When the (11-20) HgK4P2 surface (space group R-3m, rhombohedral) (8.4 Å film) is calculated with PBE0@PBE, the E_vac − E_VBM is 3.60 eV.

We ran HSE06+D3(BJ) on TaTiHf2S2Te5Se (space group Pm, monoclinic) (remark: doubtful: it includes the strain energy of another functional's geometry) and found that its ΔH_mix relative to Hf3TaS2Te5Se (Pm) and Ti3TaS2Te5Se (Pm) is -0.649 meV atom⁻¹.